Crystal; Space group; Functional; Result; experiment
BaSrZnO3; Cmcm; DFT-r2SCAN; "electronic dielectric constant 3.65; lattice contribution to the static dielectric constant 10.1; refr. index 1.91; optical birefringence 0.102; electronic zero-frequency reflectivity R(0) 0.098; high-frequency polarizability α_∞ 12.0 Å³ per formula unit"; -
YbClF; P4/nmm; DFT-HSE06; "electronic dielectric constant 3.22; refr. index 1.79; optical birefringence 0.045; electronic zero-frequency reflectivity R(0) 0.081; high-frequency polarizability α_∞ 5.23 Å³ per formula unit"; -
chalcopyrite AlAs₂In; I-42d; r2SCAN and r2SCAN+rVV10; "electronic dielectric constant 9.80; lattice contribution to the static dielectric constant 2.50; refr. index 3.13; optical birefringence 0.037; electronic zero-frequency reflectivity R(0) 0.266; high-frequency polarizability α_∞ 17.9 Å³ per formula unit"; -
KF·2H₂O; Pmc2₁; r2SCAN and r2SCAN+rVV10; "electronic dielectric constant 1.91; lattice contribution to the static dielectric constant 2.14; refr. index 1.38; optical birefringence 0.013; electronic zero-frequency reflectivity R(0) 0.026; high-frequency polarizability α_∞ 4.95 Å³ per formula unit"; refractive index = 1.352 (at 589 nm)
hafnium disulfide; R-3m; DFT-HSE06; "electronic dielectric constant 6.65; refr. index 2.58; optical birefringence 0.736; electronic zero-frequency reflectivity R(0) 0.195; high-frequency polarizability α_∞ 10.7 Å³ per formula unit"; "HfS2 (CdI2 type, P-3m1): electronic permittivity = 6.2 (in the basal plane, 298 K, infrared reflectance); HfS2 (P-3m1): refractive index = 2.49"
CrOS₆Y₄; Pmn2₁; DFT-HSE06; "electronic dielectric constant 6.58; refr. index 2.57; optical birefringence 0.059; electronic zero-frequency reflectivity R(0) 0.193; high-frequency polarizability α_∞ 36.2 Å³ per formula unit"; -
CsMnSe₃Sm; Cmcm; DFT-HSE06; "electronic dielectric constant 4.95; refr. index 2.22; optical birefringence 0.328; electronic zero-frequency reflectivity R(0) 0.144; high-frequency polarizability α_∞ 25.3 Å³ per formula unit"; -
BaO₉Si₃Sr₂; P-1; DFT-HSE06; "electronic dielectric constant 2.74; refr. index 1.66; optical birefringence 0.025; electronic zero-frequency reflectivity R(0) 0.061; high-frequency polarizability α_∞ 19.0 Å³ per formula unit"; -
SrCaAs2O7; P-1; DFT-r2SCAN; "electronic dielectric constant 2.99; lattice contribution to the static dielectric constant 7.05; refr. index 1.73; optical birefringence 0.037; electronic zero-frequency reflectivity R(0) 0.072; high-frequency polarizability α_∞ 14.7 Å³ per formula unit"; -
Ba₃Bi₂O₉Te; P-3c1; DFT-r2SCAN; "electronic dielectric constant 5.01; lattice contribution to the static dielectric constant 28.9; refr. index 2.24; optical birefringence 0.069; electronic zero-frequency reflectivity R(0) 0.146; high-frequency polarizability α_∞ 33.8 Å³ per formula unit"; -
Ag₃AuO₂; R-3m; DFT-HSE06; "electronic dielectric constant 5.85; refr. index 2.42; optical birefringence 0.097; electronic zero-frequency reflectivity R(0) 0.172; high-frequency polarizability α_∞ 15.7 Å³ per formula unit"; -
O₈Sr₂V₃; C2/m; DFT-HSE06; "electronic dielectric constant 4.24; refr. index 2.06; optical birefringence 0.366; electronic zero-frequency reflectivity R(0) 0.120; high-frequency polarizability α_∞ 21.1 Å³ per formula unit"; -